DFT results

Compound & Symmetry & Case & Method & B$_0$ [GPa] \\
\hline
BaAu$_4$Sn & No. 216 & - & PET-OMat-S (machine-learned potential) & 78 \\
MnRu$_5$Al$_4$ & No. 123 & - & MACE-MPA-0 (machine-learned potential) & 211 \\
Lu$_3$NbO$_7$ & No. 62 & - & DFT-r2SCAN & 149 \\
PdAu$_2$In$_6$ & No. 12 & atomic ordering with C2/m symmetry & PET-OMat-S (machine-learned potential) & 58 \\
V4GaGe & P4/mmm & - & PET-MAD-S 1.6 (machine-learned potential) & 164 \\
VWAs$_2$ & No. 26 & - & DFT-PBEsol & 180 \\
Rh$_4$NiSi$_2$ & No. 166 & - & DFT-r2SCAN & 237 \\
Ni$_3$Ag$_2$Cu$_2$ & No. 12 & - & MACE-MPA-0 (machine-learned potential) & 121 \\
Rh5GaP & P4/mmm & - & DFT-r2SCAN & 237 \\
TaNbFe & No. 69 & - & DFT-PBEsol & 225 \\
Co2AgSi4 & R-3m & - & PET-OMat-S (machine-learned potential) & 118 \\
Mg$_3$Ag$_4$Al & No. 139 & - & DFT-PBEsol & 82 \\